Calculated properties

[PBE0-D3(BJ) on r²SCAN+rVV10 geometries] amorphous phase of MgSiO₃, reaction Si-O + HCl → Si-Cl + H-O of one molecule with one Si-O bond, one reaction site chosen for a low transition state: 1.55 Å bond, attacked Si 4-fold coordinated by O, leaving O linked to 1 Si and 1 Mg at 151° from the bond (remark: a learned potential made the glass; the molecule falls apart with no barrier; the attacked bond doesn't fully break): calculated gap of the cell at Γ (in the product) = 6.11 eV
[ωB97X-D3(BJ)] gaseous CoCp(C2Me2)⁻, doublet, anion of: (2-butyne)(cyclopentadienyl)cobalt: shortest Co-C distance (center to ligand) = 1.869 Å, longest Co-C distance (center to ligand) = 2.169 Å, C2Me2-Co-Cp angle = 180 degrees
[DFT (r2SCAN)] amorphous mixed oxide of indium, gallium and zinc in the atomic proportions 2:1:3, O atom (bonded to 3 In; to 3 In and 1 Zn without the defect; 2.60 Å from the defect) at an O vacancy (charge +2; the missing O was bonded to 3 In and 1 Ga; nearest metals In at 2.2 Å, In at 2.3 Å, In at 2.5 Å, Ga at 2.6 Å and Ga at 3.1 Å) (remark: not checked against measurements; a learned potential made the glass; without the cell's charged background, about 0.2 eV higher per unit of positive charge; with the core hole its sign may differ): initial-state O 1s binding-energy shift (relative to its element's mean in the defect-free film) = -0.61 eV, initial-state O 1s binding-energy shift (relative to the same atom without the defect) = -0.12 eV
[DFT (r2SCAN)] alpha-quartz germanium dioxide (space group P3₁21), pair made of the hydrogen interstitial and a germanium vacancy, charge 0, C1 symmetry, local vibrational mode: the 2nd highest of 4, mostly of atoms other than the defect's H and O, in a phonon gap: share of the mode's kinetic energy (on an O 0.97 Å from the defect's H) = 0.79, share of the mode's kinetic energy (on a nearby Ge) = 0.17
[hybrid DFT (HSE06)] bixbyite In2O3 (space group Ia-3), Al on In's site next to N on O's site, charge +2, spin 1/2, on the In site with 6 O at a mean 2.19 Å, about C1 symmetry, nucleus: In with 6 O at 2.10 to 2.28 Å, 3.18 Å from the atom with the most spin (remark: the isotropic part lacks core polarization): isotropic ¹¹⁵In hyperfine coupling a = 45.1 MHz, axial ¹¹⁵In hyperfine coupling b (A∥ = a + 2b) = 4.49 MHz
[ωB97X-D3(BJ)] TS of the ligand exchange InF₃(g) + SiCl(CH₃)₃(g) → InClF₂(g) + SiF(CH₃)₃(g), via the spin-singlet route: Si-F distance (forming bond) = 2.03 Å, Si-F Mayer bond order (forming bond) = 0.41
[HSE06 on r²SCAN geometries] amorphous In-Zn oxide (In:Zn = 5:1), H atom (of a hydroxyl; nearest O at 0.995 and 1.75 Å; its O has In at 2.17 Å (which has 5 O), In at 2.25 Å (6 O), In at 2.28 Å (6 O)) at interstitial H (charge -1; as a hydroxyl; nearest metals In at 2.6 Å, In at 2.6 Å, In at 2.7 Å, Zn at 2.9 Å and In at 2.9 Å) (remark: such values missed their lab check, which had only other elements; a learned potential made the glass; it may ionize in a larger cell; metals trap two of the electrons, and in HSE06 such forms are almost never as stable as charge +1; includes a lasting rearrangement of the glass): quadrupole coupling C_Q of ²H = 0.208 MHz, field-gradient asymmetry η = 0.04
[r²SCAN on r²SCAN+rVV10 geometries] bare, unpassivated (100) TiN, Cl atom (bonded to Al, and to Ti of the surface; one of 2 alike) of intact adsorbed AlMeCl2, 0.86 nm⁻² coverage: Bader charge of Cl (ground state) = -0.81 e, Bader charge of Cl (with the core hole, counting its charge) = -0.09 e, adsorbate's gain of Bader electrons with the core hole (which overstates the charge transfer) = 0.32
[DFT (r2SCAN)] gallium zinc oxide (amorphous, 5 Ga per 1 Zn), O atom (bonded to 3 Ga at 1.85 to 2.06 Å), defect-free quenched configuration #4 (remark: such values missed their lab check; a learned potential made the glass): quadrupole coupling C_Q of ¹⁷O = 5.31 MHz, field-gradient asymmetry η = 0.27
[r²SCAN+rVV10] AlN(10-10), with one NH2 on each top Al and one H on each top N, etch step *Al + *NH2 + HCl(g) + H2O(g) → *Al-Cl + H2O(g) + NH3(g) (HCl turning NH2 into NH3, with H2O as the proton's relay), 0.93 nm² cell (remark: the saddle covers only a later part of the step; so low a frequency is only rough): lower bound on the transition state's imaginary frequency = 126 cm-1
[DFT (r2SCAN)] substitutional gallium on an iridium site in a-Ir₄₅Ta₅₅, average over sites (remark: not checked against measurements; a learned potential made the glass; only 2 sites gave a value): substitution energy (against bulk Ga and bulk Ir) = 0.49 eV
[hybrid DFT (HSE06)] wurtzite GaN (space group P63mc), Rh on Ga's site, charge -1, spin 3/2, about C3v symmetry: net spin on all the Ga atoms = 0.12 electrons, net spin on all the N atoms = 0.76 electrons, net spin on all the Rh atoms = 2.12 electrons